At the HSE06 level, Rb2PbCl6 (space group Fm-3m) shows a calculated E$_{gap}$ of 2.39 eV. According to r2SCAN, W$_{2}$Ta$_{5}$ (space group I4/mmm) has a compression modulus of 227 GPa. According to HSE06, Ca$_{2}$AsCl (space group R-3m) has a calculated E$_{g}$^dir of 2.13 eV. According to r2SCAN, the (010) surface of Hf3GaO (space group Cmcm) has a γ$_{surf}$ of 1.61 J/m2. According to HSE06, Ti$_{2}$CaO$_{5}$ (space group Pmmn) has a calculated E$_{gap}$ of 4.91 eV. At the r²SCAN+rVV10 level, BiGa$_{8}$As$_{7}$ (space group F-43m) shows a compression modulus of 69 GPa. At the r2SCAN level, SrRhAs2 (space group Cmcm) shows an E$_{form}$ of -0.91 eV per atom. At the r2SCAN level, Ir$_{3}$GdB$_{2}$ (space group P6/mmm) shows a G of 142 GPa and a Young's modulus of elasticity of 362 GPa. According to HSE06, PdK$_{2}$As$_{2}$ (space group Cmcm) has a calculated E$_{g}$^dir of 1.60 eV. At the r²SCAN with independent particles and HSE06's gap, at long wavelengths level, gamma-indium sesquiselenide (space group P6$_{1}$) shows a zero-frequency birefringence at the independent-particle level of 0.084 and a zero-frequency IPA refractive index n(0) of 2.61. According to HSE06, ordered Sn$_{0.875}$Ge$_{0.125}$O$_{2}$ (space group Immm) has a calculated electronic band gap E$_{g}$ with SOC included of 2.84 eV. According to r²SCAN+rVV10, Be$_{2}$MgTe$_{3}$ (space group Cc) has a κ$_{L}$ along a at 300 K (BTE, r2SCAN) of 16.02 W/(m·K), a lattice thermal cond. κ$_{latt}$ ∥ b (T = 300 K, r2SCAN, Boltzmann eq.) of 14.66 W/(m·K), a phonon thermal conductivity along the c axis at 300 K from r2SCAN Boltzmann transport calculations of 15.77 W/(m·K), a r2SCAN BTE mean free path Λ$_{50}$ at 50% thermal conductivity accumulation at 300 K of 127.9 nm, a lattice contribution to the thermal conductivity at 300 K (directional average, single isotope per element, r2SCAN + BTE) of 17.57 W/(m·K) and a r2SCAN BTE 4ph share of heat-carrying phonon scattering at T = 300 K of 10.0 %. At the r²SCAN+DMFT at 600 K with a fixed double counting level, Sn$_{4}$Ga$_{2}$Mn$_{6}$Tm (space group P6/mmm) shows a resistivity change with the assumed scattering rate scaled by 0.1 of 2 %, a DMFT power factor in the paramagnetic state at 600 K of 0.0 μW/(cm K²) and an electronic contribution to the thermal conductivity of the paramagnetic phase at 600 K (DMFT) of 6.4 W/(m·K). According to HSE06, pyrochlore lanthanum cerate has a calculated E$_{g}$^dir of 4.03 eV. According to Meep, on r²SCAN, Sc$_{2}$SbTe (space group R-3m) has a wire-grid polarisation extinction ratio for 365 nm light of 24.6 dB and a transmittance of the wire-grid polariser at a wavelength of 365 nm of 66 %. According to r2SCAN, ScY$_{3}$S$_{6}$(110) (space group Pnnm) has a γ$_{surf}$ of 0.85 J/m2. According to Meep, on r²SCAN+U with the gap of HSE06, PbNiB$_{2}$O$_{6}$ (space group R-3) has a wire-grid polarisation extinction ratio for 248 nm light of 10.6 dB and a transmittance of the wire-grid polariser at a wavelength of 248 nm of 64 %. At the r²SCAN, intrinsic part, bands filled at 300 K level, Zr$_{5}$Si$_{3}$B (space group P6$_{3}$/mcm) shows a r²SCAN intrinsic SHC for a spin current polarized along its flow direction of 99 ħ/e S/cm and an intrinsic spin Hall conductivity calculated with r²SCAN of -179 ħ/e S/cm. At the r²SCAN, of the electrons alone, at long wavelengths level, Mg2ZnS3 (space group Cc) shows a linear birefringence of 0.010 and a refractive index (RI) of 2.061. According to Boltzmann equation in the hybrid HSE06, BiNd$_{3}$O$_{6}$ (space group R-3) has a relative coherence contribution to the lattice thermal conductivity at 300 K (HSE06) of 30.44 %, a lattice thermal conductivity anisotropy ratio κ$_{max}$/κ$_{min}$ at 300 K (BTE, HSE06) of 1.13, a lattice thermal conductivity along the least conductive direction at 300 K (BTE, HSE06) of 2.07 W/(m·K), a mean relative phonon linewidth at 300 K (HSE06) of 5.3 % and an average lattice thermal conductivity at 300 K from the Boltzmann transport equation (HSE06) of 2.26 W/(m·K). According to r2SCAN, Rh$_{3}$Ti$_{2}$Ca(001) (space group P4/mmm) has an electron work function of 2.11 eV. At the r²SCAN+U, with HSE06's ε∞ level, monoclinic gadolinium molybdate shows a total (electronic + ionic) dielectric constant of 12.0. As measured, Gd2Mo3O12 (Pba2) has a static permittivity of 9.5 (298 K, clamped, at 1 kHz). According to r²SCANh, ordered MgSnAs$_{0.5}$P$_{1.5}$ (space group C2) has a calculated E$_{gap}$ of 2.06 eV. According to r2SCAN, SnMgTm (space group I4/mmm) has a principal plasma energy ratio ħω_p,mid/ħω_p,max of 1, an α$_{sol}$ (flat surface) of 50 %, a luminous transmittance in daylight (10 nm film) of 26 %, a localized surface plasmon resonance quality factor −ε$_{1}$/ε$_{2}$ at 633 nm of 0.00, a 633 nm reflectivity of 44 % and a polarised reflectance contrast ΔR at 633 nm of 8 points.